Simulation summary

Task: estimate the PBE result for LiTl2Bi3Se6 (C2/m, #12).
Answer: shortest Tl nearest-neighbour distance 3.198 Å and maximum first-shell bond length around thallium 3.238 Å